Computed values

r2SCAN shifted to the HSE06 gap predicts that MgY2F8 [C2/m, monoclinic] has a refractive index at long wavelengths of 1.48, an electronic permittivity of 2.20, a refractive index at 589 nm of 1.49, a birefringence at long wavelengths of 0.039, a birefringence at 589 nm of 0.040 and a Abbe number of 100.

r2SCAN meta-GGA gives Ga2Co3Ta [P-3m1, trigonal] a site moments (Ta) of -0.16 μB.

r2SCAN+rVV10 predicts that Bi2KCs2Br9 [P-3m1, trigonal] has a nearest neighbours (Bi–Br) of 2.73 Å, a nearest neighbours (Cs–Br) of 3.93 Å and a nearest neighbours (K–Br) of 3.93 Å.

HSE06 hybrid DFT gives ZrK2Ge2O7 [C2/c, monoclinic] a calculated band gap of 5.94 eV.

r2SCAN meta-GGA gives RbOsO3 [P63/mmc] a nearest neighbours (Os–O) of 1.97 Å and a nearest neighbours (Rb–O) of 3.07 Å.

r2SCAN meta-GGA predicts that PrPmV2O8 [I-4m2] has an electron density of states mass of 1.1 m_e, an effective density of conduction states at 300 K of 3e+19 per cm³, a distance to the next conduction band of 0.71 eV, a hole mass of 4.2 m_e, a hole density of states mass of 7.8 m_e and an effective density of valence states at 300 K of 5.5e+20 per cm³.

r2SCAN meta-GGA gives Zn3GaAl12 [P4/mmm] a reflectance (450 nm) of 89 %, a reflectance (550 nm) of 88 %, a reflectance (633 nm) of 84 % and a reflectance (650 nm) of 83 %.

r2SCAN meta-GGA predicts that Ta2NbSb [Ama2] has a volume of 18.3 Å³/atom.

r2SCAN+rVV10 predicts that Rb4SiSe4 [P4_2/nmc, tetragonal] has a nearest neighbours (Si–Se) of 2.29 Å and a nearest neighbours (Rb–Se) of 3.43 Å.

r2SCAN meta-GGA predicts that strontium indate [Fd-3m, cubic] has a gap slope with pressure of 36.6 meV/GPa, a calculated gap slope with log volume of -4.72 eV, a calculated least direct gap slope with log volume of -5.14 eV and a hydrostatic bulk modulus of 129 GPa.

r2SCAN meta-GGA gives Zr3Ir2PdZnGa2 [Amm2] a formation energy of -0.86 eV/atom.

r2SCAN meta-GGA gives In3Zn2Ba8 [P2/m, monoclinic] an elastic constant (C11) of 28.7 GPa, an elastic constant (C12) of 5.8 GPa, an elastic constant (C13) of 11.4 GPa, an elastic constant (C22) of 32.4 GPa, an elastic constant (C23) of 10.2 GPa and an elastic constant (C33) of 26.6 GPa.

r2SCAN+rVV10 predicts that RbTlGa2Cl8 [R-3] has a mean Bader charge (Rb) of 0.90 e, a mean Bader charge (Tl) of 0.81 e, a mean Bader charge (Ga) of 1.65 e and a mean Bader charge (Cl) of -0.63 e.

r2SCAN meta-GGA gives ordered Sr0.5Ca1.5Au [Pmc2_1, orthorhombic] a colour CIELAB (L*) of 87, a colour CIELAB (a*) of -1, a colour CIELAB (b*) of 3 and a colour CIELAB (C*) of 4.

r2SCAN meta-GGA predicts that Zn6Ga8Sn [R-3] has a colour CIELAB (L*) of 94, a colour CIELAB (a*) of 0.00, a colour CIELAB (b*) of -1 and a colour CIELAB (C*) of 1.

r2SCAN+rVV10 gives GdLaSi2I2 [P3m1, trigonal] a states at Fermi level with spin-orbit coupling of 0.30 per eV per atom.

r2SCAN+rVV10 gives La4AgSe2S [P2/m] an interband ε2 (3 eV) of 6.4 and an interband ε2 (5 eV) of 5.5.

r2SCAN meta-GGA gives BiSc2O [P4/nmm, tetragonal] a nearest neighbours (Sc–O) of 2.17 Å and a nearest neighbours (Sc–Bi) of 2.99 Å.

r2SCAN+rVV10 shifted to the HSE06 gap predicts that YFrS2 [P6_3/mmc, hexagonal] has a refractive index at long wavelengths of 2.21, an electronic permittivity of 4.90, a refractive index at 589 nm of 2.32, a birefringence at long wavelengths of 0.035, a birefringence at 589 nm of 0.037 and a Abbe number of 15.

r2SCAN+rVV10 shifted to the HSE06 gap predicts that SnBa3TeS4 [Cmcm, orthorhombic] has an onset of direct absorption at 1 per μm of 2.96 eV, a calculated onset above band gap of 0.20 eV, an onset of direct absorption at 10 per μm of 3.72 eV, a direct absorption at 589 nm of 0.00 per μm and an efficiency of an ideal solar cell 0.5 μm thick by direct absorption of 4.7 %.

As measured, Hg3Cs2Se4 (Ibam) has a band gap of 2.1 eV. r2SCAN+rVV10 predicts that Hg3Cs2Se4 [Ibam, orthorhombic] has a calculated band gap of 1.75 eV.

r2SCAN meta-GGA predicts that Y2Pt2S7 [Fd-3m] has a shear modulus of 50.8 GPa, a Young's modulus of 132 GPa, a Poisson ratio of 0.30, a density of 5.84 g/cm³, a hydrostatic bulk modulus of 109 GPa and a universal anisotropy index of 0.02.

r2SCAN meta-GGA gives Ga2Rh2Sr [P4/nmm, tetragonal] a colour CIELAB (L*) of 81, a colour CIELAB (a*) of 1, a colour CIELAB (b*) of 3 and a colour CIELAB (C*) of 3.

r2SCAN meta-GGA predicts that Ba2SbO4 [I4/mmm, tetragonal] (remark: metallic, and in good metals electrons carry most of the heat) has a bulk over shear modulus of 2.10, a longitudinal sound speed of 5.22 km/s, a transverse sound speed of 2.82 km/s, a mean sound speed of 3.14 km/s, a Debye temperature of 362 K and a minimum lattice thermal conductivity of 0.90 W/(m K).